Calculated properties

Formula & Space group & System & Functional & Remark & Near-Fermi-level density of states (DOS, window half-width ≈ 0.4 eV) [states/eV per atom] \\
\hline
B2 RuSi & - & sodium-for-silicon substitution, substituted fraction x = 1/16 & MS-PBEl & doubtful & 0.221 \\
monoclinic Sc$_{6}$SiAs$_{2}$Se$_{3}$ & C2/m & neutral selenium-site vacancy (site 1 of 2), 36-atom supercell & BEEF-vdW & - & 0.392 \\
MgRuAs & P4/nmm & neutral Mg vacancy, 24-atom cell & DFT (PBEsol) & - & 0.426 \\
orthorhombic Ba$_{5}$TaN$_{4}$F$_{2}$ & Amm2 & neutral nitrogen interstitial, 36-atom supercell & hybrid DFT (HSE06) & - & 0.000 \\
hexagonal Sc$_{2}$ZrAl$_{6}$ & P6/mmm & neutral aluminum antisite on the zirconium site, 54-atom supercell & r2SCAN+D3(BJ) & - & 0.330 \\
Sn5Ge4Si3 & Cm & - & DFT (PBEsol) & - & 0.188 \\
hexagonal Ti$_{3}$Cr$_{2}$Si$_{3}$ & P6$_{3}$/mcm & hafnium-for-titanium substitution, substituted fraction x = 1/12 & v2-sregTM & - & 0.735 \\
tetragonal Ta$_{3}$Ge$_{2}$ & P4/mbm & neutral carbon at an interstitial site, 30-atom supercell & DFT (PBEsol) & - & 0.529 \\
tetragonal PdPtNi$_{2}$GeTi & P4mm & - & hybrid DFT (HSE06) & doubtful: the average over energy may be far from the value at the Fermi level itself, and can even change the other way & 0.289 \\
tetragonal ZrRh$_{5}$Si & P4/mmm & - & DFT (r2SCAN) & - & 0.793 \\
TaW4Ir5 & P4/mmm & - & DFT (PBEsol) & - & 0.538 \\
tetragonal BaAg$_{2}$Ge$_{2}$ & I4/mmm & gallium-for-germanium substitution, 10% Ga-doped & HSEsol & - & 0.311 \\